Within DFT-HSE06, CsVCl6 in F-43m (remark: doubtful: two programs disagree under PBEsol) is found to have a mean Cs-site bond distance (CN = 12) of 3.698 Å.